Calculated properties

| Compound | Symmetry | Case | Method | Remark | Result |
|---|---|---|---|---|---|
| CrMnIr2 | P4/mmm | 193Ir Mössbauer parameters | r²SCAN | - | quadrupole splitting (Ir) 1.32 mm/s; field gradient Vzz (Ir) 8.47 ×10²¹ V/m²; field gradient's asymmetry (Ir) 0.24 |
| 2H-MoS2 | P63/mmc | P on S's site next to interstitial H | HSE | shallow levels aren't counted | only stable charge 0 e |